Compound	Space group	System	Theory	Remark	Result	lab value
Mg2Zn4S5Se	Cm	neutral S vacancy (V_S) (site 1 of 5), 36 atoms per supercell	GGA-PBEsol	-	computed max. energy gap near E_F 2.189 eV; computed energy gap between occupied and unoccupied states 2.189 eV	-
MgLaNO	Pca2_1	neutral Cu at an interstitial site (Cu_i), 32 atoms per supercell	PBEsol+D3(BJ)	-	computed max. energy gap near E_F 0.980 eV; computed energy gap between occupied and unoccupied states 0.000 eV	-
chalcopyrite ZnSiP2	I-42d	-	AM05	-	computed max. energy gap near E_F 1.256 eV; computed energy gap between occupied and unoccupied states 1.256 eV	band gap = 2.14 eV (124 K, pseudodirect or indirect, weak, E perpendicular to c, possibly defect-related, absorption)
Li2CdGeO4	Pmn2_1	-	PBEsol+SOC	-	computed max. energy gap near E_F 2.421 eV; computed energy gap between occupied and unoccupied states 2.421 eV	-
Sr3SeTe2	P-3m1	neutral Se vacancy (V_Se), 24 atoms per supercell	HISS	-	computed max. energy gap near E_F 1.761 eV; computed energy gap between occupied and unoccupied states 0.738 eV	-
CuGa2AsS2	I-4m2	-	HSE	doubtful	computed max. energy gap near E_F 1.195 eV	-
ZnTa2O6	P4_2/mnm	Ru replacing Zn (Ru_Zn), sublattice concentration 1/4	r²SCAN	doubtful	computed max. energy gap near E_F 1.359 eV	undoped ZnTa2O6 (Pbcn): band gap = 4.36 eV
Sc5Cu5O13	P1	Y replacing Sc (Y_Sc) (site 3 of 5), dopant: Y, 20%	HSE	doubtful	computed max. energy gap near E_F 0.660 eV; computed energy gap between occupied and unoccupied states 0.510 eV; net spin magnetic moment per cell 2 μ_B; maximum spin magnetic moment on a single atom 0.692 μ_B	-